Crystal & System & Functional & Remark & d(Si–C) between the attacked and leaving atoms [Å] & Si···O separation of the attacked centre and the guest molecule's O [Å] & O(molecule)–H(transferred) distance [Å] & Distance between the leaving-group carbon and the transferring hydrogen [Å] \\
\hline
amorphous SiBCN with 8% H (modelled as Si28B24N54C8H10) & reaction Si-C + CH3OH → Si-OCH3 + H-C of one molecule with one Si-C bond, at one 1.9 Å bond picked as typical, with the attacked Si bonded to 3 N and 1 C, and the leaving C to 2 B and 2 Si at angles of 99°, 107° and 119° to the bond, with the molecule beside it, before it reacts & r²SCAN+rVV10 & the glass is a bond-switching model; other bonds change too & 1.89 & 4.19 & 1.07 & 5.31 \\